DFT results

DFT (r2SCAN) gives the (110) L10 PdFe surface in P4/mmm, #123 a work function of 4.50 eV.